Crystal & Space group & Method & Electron occupation of the 4d subshell per zirconium atom & Band center ε_4d − E$_{F}$ of occupied Zr states [eV] & Electron occupation of the 3d subshell per vanadium atom & Band center ε_3d − E$_{F}$ of occupied V states [eV] & Electron occupation of the 3d subshell per manganese atom & Band center ε_3d − E$_{F}$ of occupied Mn states [eV] \\
\hline
ZrVMn & Amm2 & DFT (r2SCAN) & 3.2 & -1.52 & 3.9 & -1.35 & 5.7 & -2.32 \\